{"compound": "(21-30)-oriented PtCs2C2 surface", "space_group": "P-3m1, trigonal", "method": "r2SCAN", "E_surf [J/m^2]": 0.31}
{"compound": "BaLi2S2", "space_group": "I4/mmm, tetragonal", "method": "r2SCAN+rVV10", "formation energy [eV per atom]": -1.87}